Simulation summary

Formula & Symmetry & System & Theory & Result \\
\hline
Hf3Nb3C4 & P3m1 & 7.5 GPa & r²SCAN & volume 13.7 Å3/atom \\
ZnPbO2 & - & sheet & GGA-PBE & calculated bandgap energy 1.67 eV \\